Calculated properties

ordered HfTa₁.₅Nb₀.₅C₃ (Pm, #6), substitutional boron impurity at the carbon site (site 2 of 6), site fraction 1/12 by r²SCAN -> cell length a 5.551 Å, b-axis lattice constant 3.203 Å, lattice parameter c 7.852 Å, average nearest-neighbor distance at the 6-coordinate dopant site 2.291 Å, volumetric strain based on volume per atom 0.755 %
Ti₃NbSi₈ (Amm2, #38) by MACE-MPA-0 (machine-learned potential) -> VRH shear modulus G 96.51 GPa, Hill-averaged Young's modulus 238.9 GPa, Poisson's ratio (Voigt–Reuss–Hill average) 0.238
CuAu-ordered GaAlAs2 (P-4m2) by r²SCAN -> atomic volume 22.9 Å³ per atom
WTiC2 (R-3m) by LDA -> average DOS within approximately ±0.4 eV of the Fermi level 0.345 states/eV per atom